## Bi4MgTe7 in P-3m1
hybrid DFT (HSE06) results
theoretical band gap: 0.98 eV